Calculated properties

With r²SCAN, we obtain for a (010) film of Sc2ZrNiAu2Al3 (about 12 Å thick ({10-10} on the underlying hexagonal axes), with Ag for the outermost Au) a work function of 3.7 eV.

With GGA-PBEsol, we obtain for a film with its surfaces parallel to the (010) planes of Ti5In (approximately 12 Å thick, with Sc on the outermost Ti sites) a work function of 3.7 eV.

With optB88-vdW, we obtain for the (101) surface plane of Y5Cu4Al (#123) (10.1 Å thick layer) a work function of 3.7 eV.

With GGA-PBEsol, we obtain for the (100) surface of Mn4RhCo3 (I4/mmm) (8.1 Å film) a work function of 4.8 eV.

With GGA-PBEsol, we obtain for the (100) surface plane of Ti5Cr (#65) (6.7 Å thick layer) a work function of 4.5 eV.

Calculations on the (001) surface plane of CaNi4Si2 (#136) (3.6 Å thick layer) with SCAN+rVV10 yield a work function of 3.8 eV.

Calculations on the (10-10) surface of MgY2S3 (P-3m1) (9.8 Å film) with DFT-LDA yield a work function of 3.9 eV.

Calculations on the (11-20) surface of HfN (P63/mmc) (7.9 Å film) with GGA-PBEsol yield a work function of 3.6 eV. As measured, HfN (Fm-3m) has a work function of 3.7 eV.